Task: estimate the r²SCAN+rVV10 with HSE06 band edges result for the AlGaN₂(100) [wurtzite (11-20)]/Sm₂O₂S(011̄1) interface (remark: 4f levels left out).
Answer: valence-band offset (film minus the substrate) -0.18 eV and conduction-band offset (film minus the substrate) 0.28 eV

Q: What does HSE06 + spin-orbit coupling give for MgSe0.625Te0.375/CdSe on GaSb(001)?
A: The conduction-band offset (second layer minus the first layer) is -1.369 eV, the valence-band offset (first layer minus the second layer) is -0.067 eV, the calculated Eg(first layer) is 2.824 eV and the calculated Eg(second layer) is 1.388 eV.